Computed values

Within LAK with a full core hole on r²SCAN geometries, an O atom (neighbours Ga at 2.03 Å (which has 5 O), In at 2.04 Å (4 O), In at 2.22 Å (6 O); 2.34 Å from the defect) at an O vacancy (charge +2; the missing O was bonded to 2 In and 1 Ga; nearest metals In at 2.3 Å, In at 2.5 Å, Ga at 3.0 Å, In at 3.2 Å and Ga at 3.4 Å) in InGaZnO₄ with an amorphous structure (remark: such values missed their lab check; a learned potential made the glass) is found to have a shift of the onset of the O K-edge absorption (relative to the same atom without the defect) of -0.82 eV and a shift of the centroid of the O K-edge absorption (relative to the same atom without the defect) of -0.62 eV.